Calculated properties

| Compound | Functional | Remark | Excess energy of Si on a substitutional site over the most favorable Si configuration there [eV] | ΔE(Si_Ru–V_Ru) vs. the lowest-energy Si configuration there [eV] | Interstitial or interstitialcy Si defect energy, with the most stable Si state there as zero [eV] |
|---|---|---|---|---|---|
| Si diffusion along the Σ13 (31-40)[0001] symmetric tilt grain boundary in hcp Ru | RPBE | the same calculation in r2SCAN missed its lab check | 0.00 | 1.06 | 1.20 |